When antiperovskite Li3TeH is calculated with PET-MAD-S 1.6 (machine-learned potential), the average volume per atom is 15 A^3/atom.
When V2Mn (space group I4/mmm, #139) (-1% biaxial strain parallel to (110)) is calculated with optB88-vdW, the average volume per atom is 12 A^3/atom.